Calculated properties

We ran DFT (r2SCAN) on cadmium on the aluminum site in AlMo3 (space group #223) and found that its Cd Bader charge is -0.40 e, its local magnetic moment on Cd is 0 Bohr magnetons, its relaxation volume ΔV_rel is 4.6 Å^3 and its shortest Cd-Mo interatomic distance is 2.81 angstrom.